{"formula": "an O vacancy with added F near the interface of amorphous La2O3 on amorphous SiO2", "case": "1.8 Å into the amorphous La2O3 from interface 1", "xc": "HSE", "remark": "one site in one model", "net spin magnetic moment in charge state +3 [μB]": 0.00, "length of the shortest bond formed by the F atom, with La, charge state +3 [Å]": 2.411, "Q(F) from IAO analysis, charge state +3 [e]": -0.51}
{"formula": "missing O atom near the interface of noncrystalline Al2O3 with the β-Ga2O3(-201) surface", "case": "β-Ga2O3 side of interface 1, 3.3 Å deep, site bound to 3 Ga atoms", "xc": "HSE", "remark": "one site in one model", "net spin magnetic moment in charge state +2 [μB]": 0.00, "minimum Ga–Ga distance across the vacancy (q = +2) [Å]": 3.42}
{"formula": "Si dangling bond (backed by one Ge, one O and one Si) with added OH near the interface of HfO2/SiO2 on Si0.5Ge0.5(001) strained to Si", "case": "0.4 Å into the Si0.5Ge0.5 from interface 4, lower (001) face of Si0.5Ge0.5 against SiO2", "xc": "HSE", "remark": "one site in one model", "net spin magnetic moment in charge state 0 [μB]": 0.00}
{"formula": "H_i in the interfacial region of SiO2 on Si(110)", "case": "0.3 Å deep in the Si from interface 1, bonds to 1 Si at charge +1 vs. 1 Si at charge -1", "xc": "HSE", "remark": "one site in one model", "net spin magnetic moment in charge state -1 [μB]": 0.00, "length of the shortest bond formed by the H atom, with Si, charge state -1 [Å]": 1.550, "Q(H) from IAO analysis, charge state -1 [e]": -0.22}
{"formula": "Ge dangling bond (backed by two Si and one Ge) with added OH near the interface of SiO2 on relaxed Si0.5Ge0.5(001)", "case": "0.5 Å from interface 2 on the Si0.5Ge0.5 side", "xc": "HSE", "remark": "one site in one model", "net spin magnetic moment in charge state 0 [μB]": 0.00}
{"formula": "Si_Ga defect near the interface between amorphous SiO2 and the amorphous InGaZnO4 beneath it", "case": "3.7 Å deep in the a-InGaZnO4 layer measured from interface 2, bonded to 5 O", "xc": "HSE", "remark": "one site in one model", "net spin magnetic moment in charge state +1 [μB]": 0.00, "length of the shortest bond formed by the Si atom, with O, charge state +1 [Å]": 1.621, "Q(Si) from IAO analysis, charge state +1 [e]": 1.69}
{"formula": "Si dangling bond (backed by three O) with Al in place of the Si near the interface of SiO2 on Si0.75Ge0.25(110) strained to Si", "case": "a-SiO2 side of interface 2, d = 4.3 Å", "xc": "HSE", "remark": "one site in one model", "net spin magnetic moment in charge state 0 [μB]": 0.00, "length of the shortest bond formed by the Al atom, with O, charge state 0 [Å]": 1.655, "Q(Al) from IAO analysis, charge state 0 [e]": 1.51}
{"formula": "V_O with added N near the a-ZrO2/a-Al2O3 interface", "case": "a-Al2O3 side of interface 1, d = 0.1 Å", "xc": "HSE", "remark": "one site in one model", "net spin magnetic moment in charge state -1 [μB]": 0.00, "length of the shortest bond formed by the N atom, with Al, charge state -1 [Å]": 1.917, "Q(N) from IAO analysis, charge state -1 [e]": -1.03}
{"formula": "O vacancy with added H and F near the interface of orthorhombic Hf0.5Zr0.5O2(100) on amorphous SiO2", "case": "in orthorhombic Hf0.5Zr0.5O2, 0.7 Å from interface 1", "xc": "HSE", "remark": "one site in one model", "net spin magnetic moment in charge state -2 [μB]": 0.00}
{"formula": "a-SiOₓ with x = 1.75 and one extra La atom", "case": "total cell charge +3, mean over cells of the lowest-energy site", "xc": "r²SCAN", "remark": "the glass is a bond-switching model", "net spin moment [μB]": 0.0}
{"formula": "an N dangling bond (backed by two Si) with O in place of the N near the interface of Si3N4 on the polar faces of GaN", "case": "2.5 Å into the amorphous Si3N4 from interface 2, the N face, (000-1), of GaN against Si3N4", "xc": "HSE", "remark": "one site in one model", "net spin magnetic moment in charge state -1 [μB]": 1, "length of the shortest bond formed by the O atom, with Si, charge state -1 [Å]": 1.637, "Q(O) from IAO analysis, charge state -1 [e]": -0.93, "Hirshfeld spin population of the most spin-polarized atom, Si, charge state -1 [μB]": 0.58}
{"formula": "In_Al defect near the interface between amorphous Al2O3 and the amorphous In3GaZn2O8 beneath it", "case": "2.3 Å deep in the a-Al2O3 layer measured from interface 1, bonded to 4 O", "xc": "HSE", "remark": "one site in one model", "net spin magnetic moment in charge state 0 [μB]": 0.00, "length of the shortest bond formed by the In atom, with O, charge state 0 [Å]": 2.001, "Q(In) from IAO analysis, charge state 0 [e]": 1.31}
{"formula": "Al on Si's site with added H near the interface of nitrided SiO2 on the polar faces of 4H-SiC", "case": "5.8 Å into the 4H-SiC from interface 1 (4H-SiC Si face (0001), SiO2 nitrided)", "xc": "HSE", "remark": "one site in one model", "net spin magnetic moment in charge state 0 [μB]": 0.00}
{"formula": "Bi_B–V_N complex in free-standing monolayer h-BN", "xc": "HSE", "remark": "such sites, shapes and spins missed their lab check", "net spin magnetic moment (q = +1) [μB]": 0.0, "dNN(Bi–N), q = +1 [Å]": 2.09, "QB(Bi) at q = +1 [e]": 1.30, "net spin magnetic moment (q = 0) [μB]": 1, "dNN(Bi–N), q = 0 [Å]": 2.20, "QB(Bi) at q = 0 [e]": 1.01}
{"formula": "near-interface In_P in the Al2O3/In-terminated InP(001) system", "case": "7.8 Å into the InP from interface 2, the lower cation-terminated (001) face of InP against Al2O3, at a site bonded to 4 In", "xc": "HSE", "remark": "one site in one model", "net spin magnetic moment in charge state -2 [μB]": 0.00, "shortest bond distance from the In atom, to a neighboring In, charge state -2 [Å]": 2.643, "Q(In) from IAO analysis, charge state -2 [e]": -0.44}
{"formula": "Zn_Hf defect near the interface between amorphous HfO2 and the amorphous InGa3Zn2O8 beneath it", "case": "1.3 Å deep in the a-HfO2 layer measured from interface 2, bonded to 6 O", "xc": "HSE", "remark": "one site in one model; a broken-symmetry spin state", "net spin magnetic moment in charge state +1 [μB]": 1, "length of the shortest bond formed by the Zn atom, with O, charge state +1 [Å]": 1.976, "Q(Zn) from IAO analysis, charge state +1 [e]": 1.52, "Hirshfeld spin population of the most spin-polarized atom, O, charge state +1 [μB]": 0.68}